TaSe2 in R-3m, -2.25% uniaxial strain along [11-20], other dimensions held
functional: r²SCAN+D3(BJ)
electronic DOS in a window of about ±0.2 eV centered on the Fermi energy: 0.505 states/eV per atom
mean Fermi velocity ⟨v$_F$⟩: 5.303 10⁵ m/s
strain energy E$_s$: 5.138 meV per atom
stress along the uniaxial loading direction (positive for tension): -3.370 GPa

tetragonal ZnIrBa$_2$N in P4/mmm, uniaxial strain ∥ [110]: +1%
functional: r²SCAN+SOC
electronic DOS in a window of about ±0.2 eV centered on the Fermi energy: 0.438 states/eV per atom
strain energy E$_s$: 0.326 meV per atom
stress along the uniaxial loading direction (positive for tension): 0.413 GPa

monoclinic SnIn$_2$GeTe$_4$ in P2/m
functional: WC
electronic DOS in a window of about ±0.2 eV centered on the Fermi energy: 0.432 states/eV per atom

AgSn2Te3 in Immm, +3% uniaxial strain along [010], other dimensions held
functional: r2SCAN meta-GGA
electronic DOS in a window of about ±0.2 eV centered on the Fermi energy: 0.389 states/eV per atom
strain energy E$_s$: 7.701 meV per atom
stress along the uniaxial loading direction (positive for tension): 2.582 GPa

cubic Cu$_2$LaMg in Fm$\bar{3}$m
functional: DFT-LDA
electronic DOS in a window of about ±0.2 eV centered on the Fermi energy: 0.771 states/eV per atom
mean Fermi velocity ⟨v$_F$⟩: 4.140 10⁵ m/s

hexagonal CrN in P$\bar{6}$m2
functional: MS2
electronic DOS in a window of about ±0.2 eV centered on the Fermi energy: 0.736 states/eV per atom
mean Fermi velocity ⟨v$_F$⟩: 3.387 10⁵ m/s

AlB2-type TaB2 in P6/mmm, -3% uniaxial strain along [11-20]
functional: DFT (PBEsol)
electronic DOS in a window of about ±0.2 eV centered on the Fermi energy: 0.335 states/eV per atom
mean Fermi velocity ⟨v$_F$⟩: 8.760 10⁵ m/s
strain energy E$_s$: 14.99 meV per atom
stress along the uniaxial loading direction (positive for tension): -17.98 GPa

rhombohedral AlCu$_2$Ca in R$\bar{3}$m
functional: HSE12
electronic DOS in a window of about ±0.2 eV centered on the Fermi energy: 0.325 states/eV per atom
mean Fermi velocity ⟨v$_F$⟩: 9.529 10⁵ m/s

tetragonal GaV$_4$Ge in P4/mmm
functional: HSE06 hybrid DFT
electronic DOS in a window of about ±0.2 eV centered on the Fermi energy: 0.424 states/eV per atom

tetragonal Ag$_4$Nb in I4/m, ε$_{biax}$ = -3% in the (001) plane, all other strains zero
functional: HSE06 hybrid DFT
electronic DOS in a window of about ±0.2 eV centered on the Fermi energy: 0.601 states/eV per atom
strain energy E$_s$: 26.87 meV per atom
mean biaxial stress (tension positive): -9.121 GPa

tetragonal Cu$_2$ScLa in P4/mmm, in the LaScZn$_2$ lattice
functional: r2SCAN meta-GGA
electronic DOS in a window of about ±0.2 eV centered on the Fermi energy: 0.864 states/eV per atom
mean Fermi velocity ⟨v$_F$⟩: 3.872 10⁵ m/s
Drude ħω_p (rms average over x, y and z): 4.521 eV
unscreened plasma energy in the basal plane: 4.850 eV
Drude ħω_p (c-axis component): 3.778 eV
direction-averaged ρλ: 11.57 10⁻¹⁶ Ω m²

tetragonal Co$_2$RuNb in P4/mmm, [001], [110] shear strain component = +1.5%
functional: DFT-LDA
electronic DOS in a window of about ±0.2 eV centered on the Fermi energy: 1.020 states/eV per atom
mean Fermi velocity ⟨v$_F$⟩: 3.387 10⁵ m/s
strain energy E$_s$: 1.627 meV per atom
shearing stress: 2.848 GPa